Computed values

| crystal | system | method | shortest adsorbate–surface Cl–Ru distance (Cl of the adsorbate, Ru of the surface) [Å] | shortest adsorbate–surface Hf–Ru distance (Hf of the adsorbate, Ru of the surface) [Å] | vertical position of the precursor's Hf atom relative to the topmost non-hydrogen atom of the unperturbed layer, positive above [Å] | Bader net charge of the adsorbate [e] |
|---|---|---|---|---|---|---|
| bare Ru(0001) | HfCl4 adsorbed on a full inhibitor layer of 2,2,6,6-tetramethyl-3,5-heptanedione (enol) (bound by Hthd → C11H19O2* + ½ H2; 1.9 per nm²), less one molecule per cell,, 1.57 nm² cell | r2SCAN+rVV10 | 2.47 | 2.57 | -2.5 | -0.40 |